DFT results

## Sc5Sb4Se in I4/m
r2SCAN results
unit-cell edge length a: 9.164 Å
c: 5.821 Å
density: 5.373 g cm⁻³
⟨dNN⟩: 2.864 Å
Sb–neighbour distance averaged over the 6 closest atoms: 2.914 Å

## La2Zn3Al6 in P-62m
r2SCAN results
unit-cell edge length a: 7.776 Å
c: 4.241 Å
density: 4.755 g cm⁻³
⟨dNN⟩: 2.663 Å
min. internuclear distance: 2.519 Å

## Ca2Cu3AlGe4 in P-4m2, Ga incorporated on the Ge sublattice (Ga_Ge) (site 2 of 3), 12.5% Ga
r2SCAN results
unit-cell edge length a: 4.037 Å
c: 10.82 Å
mean dopant-site bond length (CN = 4): 2.503 Å
volumetric strain based on volume per atom: -0.225 %

## La6In2C in Fm-3m, Zn incorporated on the In sublattice (Zn_In), 1 in 8
r2SCAN results
unit-cell edge length a: 10.31 Å
mean dopant-site bond length (CN = 12): 3.606 Å
volumetric strain based on volume per atom: -0.743 %